Formula  Symmetry  Method  Result
RaYAgSe3  Cmcm, no. 63  r²SCAN+rVV10  nearest neighbours (Ag–Se) 2.61 Å; nearest neighbours (Y–Se) 2.89 Å; nearest neighbours (Ra–Se) 3.31 Å
Nb2Co5ZnB2  P4/mbm, no. 127  r²SCAN  nearest neighbours (Co–B) 2.04 Å; nearest neighbours (Co–Zn) 2.48 Å; nearest neighbours (Nb–B) 2.50 Å
C12H12ClNO3  P-1, no. 2  r²SCAN+rVV10  nearest neighbours (H–N) 1.01 Å; nearest neighbours (C–H) 1.08 Å; nearest neighbours (C–O) 1.21 Å; nearest neighbours (C–C) 1.35 Å; nearest neighbours (C–Cl) 1.73 Å
FrK2Br3  P-3m1, no. 164  r²SCAN+rVV10  nearest neighbours (K–Br) 3.29 Å; nearest neighbours (Fr–Br) 3.63 Å
Pd4CuAl3  P4/mmm, no. 123  r²SCAN  nearest neighbours (Pd–Al) 2.57 Å; nearest neighbours (Pd–Cu) 2.63 Å
SnTeSe3  P63mc, no. 186  r²SCAN+rVV10  nearest neighbours (Sn–Se) 2.75 Å; nearest neighbours (Te–Se) 2.83 Å
YCuAg2  Cmcm, no. 63  r²SCAN  nearest neighbours (Cu–Ag) 2.65 Å; nearest neighbours (Y–Cu) 2.84 Å
Ta5Nb2Co6  R-3m, no. 166  r²SCAN  nearest neighbours (Co–Co) 2.42 Å; nearest neighbours (Ta–Co) 2.54 Å; nearest neighbours (Ta–Ta) 2.64 Å; nearest neighbours (Ta–Nb) 2.74 Å